ωB97M-V/SMD//B3LYP-D4 run on the intermediate in the aqueous cleavage of the Si-O bond of SiF-O at a bridgehead of the cage Si(OSiH2O)3SiH (a cluster model of SiO2) by F⁻, 3 further explicit waters, etchant at 1 mol/L, associative path; at this point: adduct finished: Si-O Wiberg bond order (bond to the leaving group) = 0.53, intrinsic atomic orbital charge on the central Si = 1.94 e, intrinsic atomic orbital charge on the leaving O = -1.01 e